Computed values

Ru(0001), with a full layer of H in fcc hollows versus amorphous SiO2 with 4.1 OH per nm², initial uptake of MoCl5 after the inhibitor (dimethylamino)trimethylsilane (100 Pa; a full layer wherever it stays), precursor at 10 Pa
functional: transition-state theory on rev-vdW-DF2//r2SCAN+rVV10 (no better than guessing on published processes)
remark: this method missed its lab check on sticking probabilities; first steps on ideal surfaces, not a film's selectivity; one patch of a glass that a learned potential made; the limits are for a further step that takes 1 s or no time; the slab has a lower form; this approach missed its lab check on selectivity
lower limit of log10 of the uptake rate on H-covered Ru over that on SiO2 (250 °C): 5.9
upper limit of log10 of the uptake rate on H-covered Ru over that on SiO2 (250 °C): 13.3